formula  space group  functional  calculated band gap [eV]
PbLaO2Cl  P21/m, #11  r²SCANh  4.26